DFT results

Calculations on hcp Y [P63/mmc, no. 194] with LDA yield a ρλ figure of merit for basal-plane transport of 12.61 10⁻¹⁶ Ω m² and a ρλ product along [001] of 5.648 10⁻¹⁶ Ω m².
With PBE, we obtain for VC2 [P6/mmm, no. 191] (at the lattice parameters of VB2) a ρλ figure of merit for basal-plane transport of 3.703 10⁻¹⁶ Ω m² and a ρλ product along [001] of 3.990 10⁻¹⁶ Ω m².
With optB88-vdW, we obtain for NbS2 [R-3m, no. 166] a ρλ figure of merit for basal-plane transport of 9.220 10⁻¹⁶ Ω m² and a ρλ product along [001] of 108.0 10⁻¹⁶ Ω m².
Calculations on Hf2Pd [I4/mmm] (on the lattice of Hf2Au) with PBEsol yield a ρλ figure of merit for basal-plane transport of 14.14 10⁻¹⁶ Ω m² and a ρλ product along [001] of 9.162 10⁻¹⁶ Ω m².
Calculations on TiWRuNi [P4mm, no. 99] with PBE yield a ρλ figure of merit for basal-plane transport of 8.631 10⁻¹⁶ Ω m² and a ρλ product along [001] of 12.42 10⁻¹⁶ Ω m².
With PBE, we obtain for HfZrC2 [P4/mmm] a ρλ figure of merit for basal-plane transport of 31.89 10⁻¹⁶ Ω m², a ρλ product along [001] of 28.74 10⁻¹⁶ Ω m², a Voigt-Reuss-Hill Poisson ratio ν_VRH of 0.202, a longitudinal sound speed in the polycrystalline material of 6.953 km s⁻¹, a transverse wave speed cT in a polycrystalline solid of 4.248 km s⁻¹ and a Debye temperature from elastic constants of 597.0 K.
Calculations on Bi [P63/mmc, no. 194] with LDA yield a ρλ figure of merit for basal-plane transport of 7.252 10⁻¹⁶ Ω m².
Calculations on NiAs-type NiBi [P63/mmc, no. 194] with PBE yield a ρλ figure of merit for basal-plane transport of 8.273 10⁻¹⁶ Ω m² and a ρλ product along [001] of 11.09 10⁻¹⁶ Ω m².
With PBE+D3(BJ), we obtain for ZrTe2 [P-3m1, no. 164] (at the lattice parameters of TiTe2) a ρλ figure of merit for basal-plane transport of 15.32 10⁻¹⁶ Ω m².
Calculations on HfAu2 [I4/mmm, no. 139] with PBEsol yield a ρλ figure of merit for basal-plane transport of 19.60 10⁻¹⁶ Ω m² and a ρλ product along [001] of 30.00 10⁻¹⁶ Ω m².
Calculations on LaGa2 [P6/mmm, no. 191] with PBEsol yield a ρλ figure of merit for basal-plane transport of 15.42 10⁻¹⁶ Ω m² and a ρλ product along [001] of 20.89 10⁻¹⁶ Ω m².
With PBE, we obtain for tetragonal LaC2 (external pressure of 4 GPa) a ρλ figure of merit for basal-plane transport of 14.18 10⁻¹⁶ Ω m² and a ρλ product along [001] of 9.614 10⁻¹⁶ Ω m².
Calculations on Hf2TiC3 [I4/mmm, no. 139] with PBE yield a ρλ figure of merit for basal-plane transport of 29.89 10⁻¹⁶ Ω m², a ρλ product along [001] of 28.70 10⁻¹⁶ Ω m², a Voigt-Reuss-Hill Poisson ratio ν_VRH of 0.203, a longitudinal sound speed in the polycrystalline material of 6.785 km s⁻¹, a transverse wave speed cT in a polycrystalline solid of 4.143 km s⁻¹ and a Debye temperature from elastic constants of 597.4 K.
Calculations on Ru2NiAg [R-3m, no. 166] (at the lattice parameters of Ru2NiCu) with PBEsol yield a ρλ figure of merit for basal-plane transport of 4.711 10⁻¹⁶ Ω m² and a ρλ product along [001] of 8.295 10⁻¹⁶ Ω m².
With PBEsol, we obtain for α-Ti [P63/mmc, no. 194] (external pressure of 8 GPa) a ρλ figure of merit for basal-plane transport of 11.95 10⁻¹⁶ Ω m² and a ρλ product along [001] of 9.076 10⁻¹⁶ Ω m².
With PBEsol, we obtain for TaW2 [I4/mmm, no. 139] a ρλ figure of merit for basal-plane transport of 9.190 10⁻¹⁶ Ω m² and a ρλ product along [001] of 10.37 10⁻¹⁶ Ω m².
Calculations on TaHf2C3 [P-3m1] with PBEsol yield a ρλ figure of merit for basal-plane transport of 13.39 10⁻¹⁶ Ω m², a ρλ product along [001] of 13.72 10⁻¹⁶ Ω m², a Voigt-Reuss-Hill Poisson ratio ν_VRH of 0.200, a longitudinal sound speed in the polycrystalline material of 6.496 km s⁻¹, a transverse wave speed cT in a polycrystalline solid of 3.979 km s⁻¹ and a Debye temperature from elastic constants of 575.3 K.
With PBEsol, we obtain for AgAl [P3m1, no. 156] (at the lattice parameters of CoAl) a ρλ figure of merit for basal-plane transport of 11.55 10⁻¹⁶ Ω m² and a ρλ product along [001] of 11.09 10⁻¹⁶ Ω m².
With PBE, we obtain for MoNi [P4/mmm, no. 123] a ρλ figure of merit for basal-plane transport of 4.922 10⁻¹⁶ Ω m², a ρλ product along [001] of 7.510 10⁻¹⁶ Ω m², a G_Hill of 87.19 GPa, a Young's modulus (Voigt–Reuss–Hill average) of 232.8 GPa, an elastic stiffness coefficient c11 of 419.4 GPa and an elastic stiffness coefficient c12 of 103.3 GPa.
Calculations on B2 CoAl [Pm-3m] with PBEsol yield a ρλ figure of merit for basal-plane transport of 16.65 10⁻¹⁶ Ω m² and a ρλ product along [001] of 16.72 10⁻¹⁶ Ω m².
With PBE+D3(BJ), we obtain for 1T-TiTe2 (at the lattice parameters of HfTe2) a ρλ figure of merit for basal-plane transport of 25.36 10⁻¹⁶ Ω m².
Calculations on delta-WN [P-6m2] (on the lattice of WC) with PBEsol yield a ρλ figure of merit for basal-plane transport of 5.893 10⁻¹⁶ Ω m² and a ρλ product along [001] of 4.845 10⁻¹⁶ Ω m².
Calculations on TaRhCu2 [P4/mmm, no. 123] with PBEsol yield a ρλ figure of merit for basal-plane transport of 6.853 10⁻¹⁶ Ω m² and a ρλ product along [001] of 12.73 10⁻¹⁶ Ω m².
With LDA (VWN), we obtain for WC-type MoC (external pressure of 12 GPa) a ρλ figure of merit for basal-plane transport of 15.06 10⁻¹⁶ Ω m² and a ρλ product along [001] of 18.30 10⁻¹⁶ Ω m².